Calculated properties

reaction Ti(N(CH3)2)(Cp)* → Ti(Cp)* + N(CH3)2* on Si/Ti-terminated C54-TiSi2(131) (axes a < b < c) by optB88-vdW//rev-vdW-DF2 (remark: the same calculation in rev-vdW-DF2 missed its lab check) => activation energy (E_a) relative to the adsorbed reactant state 1.36 eV
decomposition of chemisorbed or physisorbed SiHCH3 to surface-bound SiCH3 and H on Co/Si-terminated CoSi2(110) by rev-vdW-DF2 (remark: this method missed its lab check) => activation energy (E_a) relative to the adsorbed reactant state 0.16 eV
elementary step CHNH₂* + * → CHNH* + H* on Co(0001) by optB88-vdW//rev-vdW-DF2 (remark: the same calculation in rev-vdW-DF2 missed its lab check) => activation energy (E_a) relative to the adsorbed reactant state 0.88 eV
reaction cyclo[C(C)CCC(CC)CHCH]* → cyclo[C(C)CCC(C)CHCH]* + C* on Ru(10-15) by RPBE//rev-vdW-DF2 => activation energy (E_a) relative to the adsorbed reactant state 1.54 eV
dissociation of adsorbed AlBr into adsorbed Al and adsorbed Br on Al/Sc-terminated Al₃Sc(111) by rev-vdW-DF2 (remark: this method missed its lab check) => activation energy (E_a) relative to the adsorbed reactant state 0.13 eV, saddle-point energy with respect to the gaseous reactant -1.90 eV
fragmentation of surface-bound SiClOCH(CH₂N(CH₃)₂)(CH₃) into SiCl and 1-dimethylamino-2-propanolate (dmap) adsorbates on NiSi₂(111) with silicon termination, dmap: 1-dimethylamino-2-propoxide by optB88-vdW//rev-vdW-DF2 (remark: the same calculation in rev-vdW-DF2 missed its lab check) => activation energy (E_a) relative to the adsorbed reactant state 0.18 eV
reaction Mo(CH3NCH2)(N(CH3)2)* → Mo(N(CH3)2)* + CH3NCH2* on Mo(321) by rev-vdW-DF2 (remark: this method missed its lab check) => activation energy (E_a) relative to the adsorbed reactant state 0.78 eV
the reaction N2H4* → NH2NH* + H* on W(110) by optB88-vdW//rev-vdW-DF2 (remark: the same calculation in rev-vdW-DF2 missed its lab check) => activation energy (E_a) relative to the adsorbed reactant state 0.62 eV, saddle-point energy with respect to the gaseous reactant -1.18 eV
reaction Al(CH3)(Cp)* → Al(Cp)* + CH3* on Al/Co-terminated CoAl(110) by RPBE//rev-vdW-DF2 => activation energy (E_a) relative to the adsorbed reactant state 1.37 eV
surface reaction cyclo[CH(O)CHCH₂CH₂CHCH](ads) → chd(ads) + O(ads) on Ir(111), chd: 1,3-cyclohexadiene by r²SCAN+rVV10//rev-vdW-DF2 (remark: the same calculation in rev-vdW-DF2 missed its lab check) => activation energy (E_a) relative to the adsorbed reactant state 1.12 eV
SiF₃I* -> SiF₂I* + F* on RhSi(011) with the MnP structure, Si-terminated, in the b < a < c setting by rev-vdW-DF2 (remark: this method missed its lab check; further bonds break past the saddle) => activation energy (E_a) relative to the adsorbed reactant state 0.64 eV, saddle-point energy with respect to the gaseous reactant 0.19 eV
the reaction CH3CH* → CH2CH* + H* on Si-terminated Mo3Si(110) by RPBE//rev-vdW-DF2 => activation energy (E_a) relative to the adsorbed reactant state 0.68 eV
SiHF* dissociation to SiF* + H* over the Ru/Si-terminated CsCl-type RuSi(110) slab by r²SCAN+rVV10//rev-vdW-DF2 (remark: the same calculation in rev-vdW-DF2 missed its lab check) => activation energy (E_a) relative to the adsorbed reactant state 0.63 eV
reaction AlCpCl2* → AlCl2* + (Cp)* on Al-terminated Al3Ta(110) by rev-vdW-DF2 (remark: this method missed its lab check; the saddle has no imaginary mode on a rigid slab) => activation energy (E_a) relative to the adsorbed reactant state 0.62 eV, saddle-point energy with respect to the gaseous reactant -1.84 eV
CCCC(ads) → 2 C2(ads) on RhAl(110) with Al/Rh termination by optB88-vdW//rev-vdW-DF2 (remark: the same calculation in rev-vdW-DF2 missed its lab check) => activation energy (E_a) relative to the adsorbed reactant state 1.22 eV
surface reaction CH₃C(CH)CH₂_ads → CH₃C(CH)CH_ads + H_ads on NiAl(110), Al/Ni termination by rev-vdW-DF2 (remark: this method missed its lab check) => activation energy (E_a) relative to the adsorbed reactant state 0.64 eV
decomposition of surface-bound SiCl₂OCH₃ to surface-bound CH₃O and SiCl₂ on silicon-terminated NbSi₂(10-12) by optB88-vdW//rev-vdW-DF2 (remark: the same calculation in rev-vdW-DF2 missed its lab check) => activation energy (E_a) relative to the adsorbed reactant state 0.48 eV
reaction (Cp)* → CHCHCHCHCH* on Al-terminated θ-CuAl2(001) by RPBE//rev-vdW-DF2 => activation energy (E_a) relative to the adsorbed reactant state 1.61 eV
the reaction cyclo[CH(SiH3)CHCHCHCH]* → (Cp)* + SiH3* on Si-terminated hexagonal MoSi2(10-11) by RPBE//rev-vdW-DF2 (remark: the surface itself rearranges) => activation energy (E_a) relative to the adsorbed reactant state 1.90 eV, saddle-point energy with respect to the gaseous reactant 1.69 eV
the reaction Mo(NH)I2* → Mo(NH)I* + I* on Mo/N-terminated β-Mo2N(001) by r²SCAN+rVV10//rev-vdW-DF2 (remark: the same calculation in rev-vdW-DF2 missed its lab check; the program warned about an electronic state) => activation energy (E_a) relative to the adsorbed reactant state 0.06 eV
scission of surface-bound SiCl₃CH₃ into surface-bound CH₃ and SiCl₃ on Ni(111) by optB88-vdW//rev-vdW-DF2 (remark: the same calculation in rev-vdW-DF2 missed its lab check; the path may rise further; only an estimate, as no saddle converged; further bonds break past the saddle) => activation energy (E_a) relative to the adsorbed reactant state 0.37 eV, saddle-point energy with respect to the gaseous reactant -0.24 eV
CH₃C(O)CHC(CH₂)O(ads) → CH₃C(O)CHCCH₂(ads) + O(ads) on Si-terminated IrSi(011) (axes b < a < c) by r²SCAN+rVV10//rev-vdW-DF2 (remark: the same calculation in rev-vdW-DF2 missed its lab check) => activation energy (E_a) relative to the adsorbed reactant state 1.60 eV
the reaction chain-C6* → CCCC* + C2* on Ni/Si-terminated NiSi(111), chain-C6: a chain of bare carbon atoms by r²SCAN+rVV10//rev-vdW-DF2 (remark: the same calculation in rev-vdW-DF2 missed its lab check; the surface itself rearranges; the saddle has no imaginary mode on a rigid slab; the barrier may be too low, as DFT didn't follow the whole path) => activation energy (E_a) relative to the adsorbed reactant state 1.41 eV
elementary step Zn(C₂H₅)F* + * → Zn(C₂H₅)* + F* on Rh(111) by optB88-vdW//rev-vdW-DF2 (remark: the same calculation in rev-vdW-DF2 missed its lab check) => activation energy (E_a) relative to the adsorbed reactant state 0.24 eV, saddle-point energy with respect to the gaseous reactant -1.13 eV